DFT results

PBE predicts that a monoclinic BiGaO₃(001) slab (space group C2/m) (20.7 Å film) has a γ_surf of 0.33 J/m^2.
PBEsol predicts that a tetragonal ZrCuSiAs(100) slab (space group P4/nmm) (7.3 Å film) has a mean distance to the closest neighbouring atom of 2.481 angstrom, a slab thickness between the outermost nuclei of 5.965 angstrom and a closest atom–atom distance of 2.370 angstrom.